Computed values

r2SCAN gives Zn_Ni at the Σ5 (310)[001] STGB of CsCl-type NiAl (one impurity atom per 0.78 nm²) (remark: not checked against measurements) an E_seg at the most stable segregation site, relative to a substitutional site in bulk NiAl (negative if bound) of -0.64 eV.